Computed values

crystal	symmetry	system	functional	remark	result
amorphous InGaZnO$_4$ with a surface OH density of 6.9 nm⁻²	-	band of the bend of OH bonded to two Zn (the lower in wavenumber of 2 such; one mode per cell) at the reacting site before the step O-H* + O-SiH2(NHtBu)* → (O)2SiH2* + tBuNH2 (earlier: SiH2(NHtBu)2 binds at O-H and loses NHtBu as tBuNH2), cell covering 1.2 square nanometres	PBEsol	not checked against measurements; one small patch, and a learned potential made the glass; less sure, as it couples to atoms that were held	out-of-plane IR intensity per cell 2.9 km/mol
pre-reaction complex of the gas-phase insertion InCl$_3$ + GeH$_2$ → In(GeH$_2$Cl)Cl$_2$	-	calculated as a singlet	PW6B95-D3(BJ)//ωB97X-D3(BJ)	not checked against measurements	ΔH(298 K) relative to separated reactants -126.1 kJ mol⁻¹
non-crystalline In-Ga oxide of metal composition In:Ga = 1:5	-	O atom (bonded to 3 Ga; 2.63 Å from the defect) at an O vacancy holding one H (charge -1; as H on metal; the missing O was bonded to 1 In and 2 Ga; nearest metals Ga at 1.8 Å, In at 2.1 Å, Ga at 2.1 Å, Ga at 3.4 Å and Ga at 3.6 Å)	r2SCAN	such values missed their lab check; a learned potential made the glass; metals trap two of the electrons, and in HSE06 such forms are almost never as stable as charge +1	¹⁷O quadrupole coupling C_Q (eQV_zz/h) 4.42 MHz; asymmetry parameter of the nuclear quadrupole interaction 0.03
β-Ga2O3	C2/m	S on O's site next to a vacancy of Ga, on the Ga site with 4 O neighbours at a mean 1.84 Å and the O site with 3 Ga neighbours at a mean 1.87 Å, net spin 0 μB at charge +3 and 1 μB at charge +2	r2SCAN	it has rearranged away from the named sites; the same atoms are lower as another defect; one charge is never the lowest (negative U); one vibration describes it poorly; such values missed their lab check	S$_{HR}$ in charge state +3, from the geometry of charge state +2 88; 1D effective phonon energy ħΩ, charge +3, +3/+2 CCD 15 meV; 1D effective phonon energy ħΩ, charge +2, +3/+2 CCD 20 meV
aqueous [Ge(C6H5O)(OH)3(H2O)]	-	trigonal bipyramidal, singlet, ligand bound by 1 phenolic O; ligand, in any protonation state: phenolate	B3LYP-D4/C-PCM with no outer waters	-	O–H bond length of the H with the most positive partial charge 0.972 Å; zero-point energy correction 420.1 kJ mol⁻¹; coordination number of Ge 5
unfunctionalized RuAl(110)	-	ordered monolayer of C6H6O (R-OH → RO* + ½ H2, R = phenyl), coverage 3.99 molecules nm⁻², 2 per surface cell	optB88-vdW on rev-vdW-DF2 geometries	not checked against measurements; r2SCAN+rVV10's magnetism here may be an artefact; noisy by about 0.05 eV	work function Φ of the uncoated substrate 4.92 eV
wurtzite gallium mononitride	-	$\mathrm{B_{Ga}}$–$\mathrm{Li_{Ga}}$ center, charge -1, spin 1/2, about C1 symmetry, nucleus: Ga with 4 N at 1.93 to 2.01 Å, 2.01 Å from the atom with the most spin	HSE06	-	e²qQ/h for ⁶⁹Ga 19.4 MHz; nuclear quadrupole coupling asymmetry η 0.23; local spin population from Voronoi analysis -0.007 electrons; s-projected spin magnetization within the atom's PAW sphere -0.005 electrons; spin-up minus spin-down p occupation in the atom's PAW sphere -0.011 electrons; d-projected spin magnetization within the atom's PAW sphere 0.007 electrons
reaction Al(C2H5)2(Cp)* → Al(C2H5)2* + (Cp)* on Al-terminated Ni2Al3(10-11)	-	-	r2SCAN+rVV10//rev-vdW-DF2	this method puts whole depositions too far uphill; an adsorbate's ring lies on the surface, and has nearly left its metal	reaction energy for separately adsorbed reactants and products -0.53 eV